{"formula": "the reaction Al(N(CH3)2)2(MeCp)* → Al(N(CH3)2)2* + (MeCp)* on Al-terminated D023-ZrAl3(110)", "xc": "rev-vdW-DF2", "Al-C distance in the transition state (breaking bond) [Å]": 2.42, "magnitude of the transition state's imaginary frequency (rigid slab) [cm-1]": 73, "net Bader charge on the adsorbate in the transition state [e]": -1.39, "zero-point correction to the forward barrier [eV]": -0.05}
{"formula": "4H-SiC", "case": "Al incorporated on the Si sublattice adjacent to vanadium incorporated on the Si sublattice, most stable configuration of each charge state", "xc": "DFT (r2SCAN)", "remark": "not checked against measurements", "transition level above valence band (0/-1) [eV]": 1.43, "pressure coefficient of the transition level's height above the valence band (0/-1) [meV/GPa]": 12, "pressure coefficient of the transition level's depth below the conduction band (0/-1) [meV/GPa]": -10}
{"formula": "amorphous SiO2 with 4.1 OH per nm²", "case": "band of the O-H stretch of hydrogen-bonded OH bonded to Si (the 3rd highest in wavenumber of 3 such; one mode per cell) at the reacting site after the step O-H* + SiMe3(OEt) → O-SiMe2(OEt)* + CH4, 1.5 nm² cell", "xc": "r2SCAN+rVV10", "remark": "such values missed their lab check in r2SCAN+rVV10; one small patch, and a learned potential made the glass; the product may have lower forms", "harmonic wavenumber [cm-1]": 3213, "harmonic wavenumber with D in place of H [cm-1]": 2350}
{"formula": "interstitial H near the Al2O3/As-terminated GaAs(001) interface", "case": "8.8 Å into the GaAs from interface 1, the upper As-terminated (001) face of GaAs against Al2O3, bonded to 1 As + 1 Ga at charge +1, bonded to 1 Ga at charge -1", "xc": "DFT (r2SCAN)", "remark": "one site in one model; the same calculation in HSE06 missed its lab check", "transition level above valence band of GaAs (+1/-1) [eV]": 0.57}
{"formula": "regular near-interface Ge-Ge bond in GeO2/Ge(001) after H addition (model 2)", "case": "located in Ge, interface 1 at a distance of 0.0 Å", "xc": "HISS", "remark": "one site in one model; not checked against measurements", "binding energy (positive if bound) relative to a free H atom (charge 0 before and after) [eV]": 0.82}
{"formula": "ordered Hf0.5Zr0.5O2", "sg": "Cmmm, no. 65", "case": "Pt in an interstitial position (Pt_i)", "xc": "G0W0@r2SCAN + r2SCAN relaxation energies", "remark": "a lower state may be missing; spin-orbit coupling matters here, and is left out; less sure for a partly filled d or f shell; an unsure finite-size correction; the host's gap may be too narrow; not converged with the cell's size; not checked against measurements", "transition level above valence band (+4/+2) [eV]": 2.00}
{"formula": "initially adsorbate-free Al(110) slab with O added at an areal density of 26.7 nm⁻²", "case": "recoil ejection of O from the surface, outermost surface O, 2-fold coordinated to Al, kicked straight out along the normal, lateral cell area 0.90 nm², 0 K", "xc": "r2SCAN molecular dynamics", "remark": "this method missed its lab check on differences between elements' cohesive energies; from the kinematics of one elastic head-on hit from behind, so not a sputtering threshold", "minimum He ion energy to give the threshold recoil [eV]": 16.1, "minimum Ne ion energy to give the threshold recoil [eV]": 10.4, "minimum Ar ion energy to give the threshold recoil [eV]": 12.6, "minimum Kr ion energy to give the threshold recoil [eV]": 19.1, "minimum Xe ion energy to give the threshold recoil [eV]": 26.6, "minimum electron energy to give the threshold recoil [keV]": 70.2}
{"formula": "Al2O3 film on the Al0.25Ga0.75N(0001) substrate", "case": "Ga atom (bonded to 3 N at 1.99 to 2.12 Å and 1 Al at 2.76 Å; 1.8 Å from the defect's centre; 3.3 Å into the Al0.25Ga0.75N from the interface at the Ga face (0001) of Al0.25Ga0.75N) at an N vacancy (charge -1; 4.0 Å into the Al0.25Ga0.75N from the interface at the Ga face (0001) of Al0.25Ga0.75N) in a stack", "xc": "r2SCAN ΔSCF on HSE06 geometries", "remark": "atoms' shifts narrowly missed their lab check; one small model of the interface; the glass has partly ordered", "core-level Ga 2p binding-energy shift (relative to the mean line inside the Al0.25Ga0.75N without the defect) [eV]": -1.02}
{"formula": "gaseous MoCp(allyl)(CO)2", "case": "name: (allyl)dicarbonyl(cyclopentadienyl)molybdenum", "xc": "binary-encounter-Bethe (BEB) theory on G0W0 levels//ωB97X-D3(BJ)", "remark": "not checked against measurements", "electron-impact ionization rate coefficient (Maxwellian electrons, kT = 2 eV) [m³/s]": 1.7e-15, "electron-impact ionization rate coefficient (Maxwellian electrons, kT = 3 eV) [m³/s]": 1e-14, "electron-impact ionization rate coefficient (Maxwellian electrons, kT = 5 eV) [m³/s]": 5.2e-14, "electron-impact ionization rate coefficient (Maxwellian electrons, kT = 10 eV) [m³/s]": 2.4e-13}
{"formula": "monoclinic HfO2", "case": "Mg–W complex (Mg_Hf–W_Hf), charge -2, spin 1, about C1 symmetry, nucleus: Hf with 7 O at 2.04 to 2.25 Å, 3.42 Å from the atom with the most spin", "xc": "DD-PBE0 on HSE06 geometries", "net spin on the atom (in its Voronoi cell) [electrons]": 0.006}
{"formula": "TaN", "sg": "P-6m2, no. 187", "case": "Re_i diffusion", "xc": "DFT (r2SCAN)", "Bader charge of Re (at the transition state) [e]": -0.53, "magnetic moment of Re (at the transition state) [μB]": 0.17, "relaxation volume (at the transition state) [Å³]": 28.4, "shortest Re-N distance (at the transition state) [Å]": 1.95, "shortest Re-Ta distance (at the transition state) [Å]": 2.28}
{"formula": "a-In-Ga-O (cation ratio In:Ga = 3:1)", "case": "In atom (neighbours O at 2.07, 2.10, 2.13, 2.22 and 2.23 Å; nearest metal Ga at 2.89 Å; 2.35 Å from the defect) at an O vacancy (charge +1; the missing O was bonded to 2 In and 1 Ga; nearest metals Ga at 1.7 Å, In at 2.3 Å, In at 2.4 Å, In at 3.1 Å and Ga at 3.5 Å)", "xc": "LAK on r2SCAN geometries", "remark": "a learned potential made the glass; this form is never the stable one in HSE06", "net s spin on the atom (in its PAW sphere) [electrons]": 0.002, "net p spin on the atom (in its PAW sphere) [electrons]": 0.006, "net d spin on the atom (in its PAW sphere) [electrons]": 0.007}
{"formula": "non-crystalline In–Ga–Zn oxide with [In]:[Ga]:[Zn] = 2:1:3", "case": "O atom (bonded to 1 In and 3 Zn; 2.74 Å from the defect) at two interstitial H from a split H2 (charge 0; as one H on metal and a hydroxyl; the metals nearest to either H are Zn at 1.7 Å, Zn at 1.8 Å, Zn at 2.2 Å, In at 2.6 Å and In at 2.8 Å)", "xc": "LAK on r2SCAN geometries", "remark": "such values missed their lab check; a learned potential made the glass", "quadrupole coupling C_Q of ¹⁷O [MHz]": -2.00}
{"formula": "W_6 cluster on 1L-WS2", "case": "lowest-energy structure found, unreacted with the surface", "xc": "DFT-PBEsol", "remark": "the same calculation in r2SCAN+rVV10 missed its lab check; the intact adatom is only metastable", "binding energy per atom against isolated adatoms (positive if bound) [eV]": 4.09}
{"formula": "CaF2", "sg": "Fm-3m, no. 225", "case": "Na–F complex (Na_Ca–F_i), most stable configuration of each charge state", "xc": "DFT (r2SCAN)", "remark": "one charge would lose its carrier to a band; not checked against measurements", "transition level above valence band (+1/0) [eV]": -0.12, "pressure coefficient of the transition level's height above the valence band (+1/0) [meV/GPa]": -13, "pressure coefficient of the transition level's depth below the conduction band (+1/0) [meV/GPa]": 80}
{"formula": "Si2N2O", "sg": "Cmc21", "case": "Al on Si's site next to Al on Si's site, charge -1, spin 1/2, about C1 symmetry, nucleus: Al with 1 O at 1.70 Å and 3 N at 1.81 to 1.87 Å, part of the defect, 1.87 Å from the atom with the most spin", "xc": "PBEsol on HSE06 geometries", "remark": "the isotropic part lacks core polarization", "isotropic ²⁷Al hyperfine coupling a [MHz]": -18.5, "axial ²⁷Al hyperfine coupling b (A∥ = a + 2b) [MHz]": 0.47}
{"formula": "free-standing wurtzite (P6_3mc) ZnO(0001) slab with 6 cation layers", "case": "3 each of F⁻ and H⁺ adsorbed on the positive and negative surfaces, respectively, per 2×2 cell of 36 Å²", "xc": "r2SCAN on r2SCAN+rVV10 geometries", "remark": "not checked against measurements; unsure, as the film's gap is nearly or fully closed in r2SCAN+rVV10; includes the effect of the field from its faces' net charge", "excess energy per surface area (mean of both faces, relative to the crystal and free HF at 0 K) [J/m²]": 0.582, "energy relative to the bulk wurtzite (P63mc) phase and free HF at 0 K [meV per cation]": 109.4}
{"formula": "CuAu-I ordered InGaAs2", "sg": "P-4m2", "case": "Zn on Ga's site, an ordered alloy, in its lowest form at each charge", "xc": "hybrid DFT (HSE06)", "remark": "not checked against measurements", "lowest principal value of the elastic dipole (positive if it expands the crystal) (charge -1, Fermi level at the valence band top) [eV]": -0.9, "middle principal value of the elastic dipole (positive if it expands the crystal) (charge -1, Fermi level at the valence band top) [eV]": -0.9, "highest principal value of the elastic dipole (positive if it expands the crystal) (charge -1, Fermi level at the valence band top) [eV]": 1.2}
{"formula": "ordered Ga0.75Al0.25P", "sg": "P-43m, no. 215", "case": "Mg in an interstitial position (Mg_i), ordered alloy", "xc": "DD-RSH-CAM", "remark": "a further charge may be stable; a lower state may be missing; this method missed its lab check", "highest stable charge [e]": 2, "lowest stable charge [e]": 0.00}
{"formula": "rutile TiO2", "case": "Os incorporated on the Ti sublattice (Os_Ti), charge -1, spin 1/2, about C2h symmetry, nucleus: Ti with 6 O at 1.87 to 2.05 Å, 2.84 Å from the atom with the most spin, mean of 2 alike", "xc": "PBEsol on HSE06 geometries", "net spin on the atom (in its Voronoi cell) [electrons]": -0.004}
{"formula": "reaction Ru(CH2CHCHCH2)(PhEt)* → Ru(PhEt)* + CH2CHCHCH2* on Ru(0001) precovered with 0.6 PhEt per nm²", "case": "1.59 nm² cell, PhEt: ethylbenzene", "xc": "r2SCAN+rVV10//rev-vdW-DF2", "remark": "the same calculation in rev-vdW-DF2 missed its lab check on clean surfaces' barriers; a bond is so stretched that an adsorbate may be little more than its pieces; the barrier may be far too high, as the path may not begin at the reactant's lowest pose; DFT didn't follow the whole path", "activation barrier from the adsorbed reactant [eV]": 0.77}
{"formula": "polar orthorhombic Pca21 phase of ZrO2 with sulfur on 3.12% of the anion sites", "case": "polarization flipped uniformly in a stress-free Zr32O62S2 cell, Pbcm route with oxygen moving to the other side of the cation planes", "xc": "r2SCAN+rVV10", "remark": "this method missed its lab check; real films switch at far lower fields", "intrinsic coercive field from the path's steepest slope (forward) [MV/cm]": 10.6, "intrinsic coercive field from the path's steepest slope (backward) [MV/cm]": 10.5}
{"formula": "CO adsorption complex on graphite(0001)", "case": "not dissociated, surface concentration 0.77E14 cm-2", "xc": "rev-vdW-DF2//r2SCAN+rVV10", "adsorption energy (negative if bound) [eV]": -0.13}
{"formula": "reaction SiH4* → SiH3* + H* on Si-terminated IrSi(011) (axes b < a < c) precovered with 2.5 CH2CHCH2 per nm²", "case": "surface cell area 1.57 nm²", "xc": "rev-vdW-DF2", "remark": "this method missed its lab check on clean surfaces' barriers", "activation barrier from the adsorbed reactant [eV]": 0.06, "reverse activation barrier from the separately adsorbed products [eV]": 2.04}